Interstitial Cl in Mo2C (space group Pbcn) (under 1 bar each of HCl and H2, if no compound forms) was studied in PBEsol on rescaled r2SCAN geometries (remark: not checked against measurements; the lowest interstitial has a host atom off its site, which may take a high barrier to reach; in the undisturbed crystal it would dissolve less, bind to vacancies more strongly and perhaps move faster), where its log10 of the equilibrium concentration of dissolved Cl in atoms per host atom at 100 °C equals -82.4, its log10 of the equilibrium concentration of dissolved Cl in atoms per host atom at 400 °C equals -48.2 and its log10 of the equilibrium concentration of dissolved Cl in atoms per host atom at 800 °C equals -32.2.
Within RPBE on rescaled r2SCAN geometries, interstitial Cl in TaN (space group P-6m2) (Cl takes a site of N and pushes that atom out, under 1 bar of Cl2, if no compound forms) (remark: not checked against measurements; the small cell strains the interstitial, raising its energy) is found to have a log10 of the equilibrium concentration of dissolved Cl in atoms per host atom at 100 °C of -128.5, a log10 of the equilibrium concentration of dissolved Cl in atoms per host atom at 400 °C of -73.3 and a log10 of the equilibrium concentration of dissolved Cl in atoms per host atom at 800 °C of -47.7.